- clean Mo(110) surface, surface Mo atom (bonded to 10 Mo, and to Cl of the adsorbate; level with the adsorbate-free surface's top heavy atom; one of 7 alike) beside reacted Si2Cl6 (split into 2 × ClSi (on Mo) and 4 × Cl (on Mo)), coverage 0.89 per nm²: r2SCAN ΔSCF on r2SCAN+rVV10 geometries (remark: its lab check passed, but had no case like this; other products may be lower) core-level Mo 3d5/2 binding energy (from the Fermi level, calibrated to one measured line) 227.73 eV, core-level Mo 3d5/2 binding-energy shift (relative to the substrate's own line) -0.16 eV, initial-state part of the Mo 3d5/2 shift (relative to the substrate's own line) -0.02 eV, final-state (screening) part of the Mo 3d5/2 shift (relative to the substrate's own line) -0.14 eV